Computed values

HSE06 on r2SCAN geometries predicts that a Zn atom (bonded to 4 O; 3.78 Å from the defect) at an O vacancy holding two H (charge 0; as two H on metals; the missing O was bonded to 1 In and 3 Zn; nearest metals Zn at 1.9 Å, Zn at 2.0 Å, In at 2.1 Å, Zn at 2.7 Å and Zn at 2.9 Å) in amorphous indium-zinc oxide (1:2 In:Zn) (remark: such values missed their lab check; a learned potential made the glass) has a ⁶⁷Zn NMR quadrupolar coupling parameter C_Q of 22.2 MHz.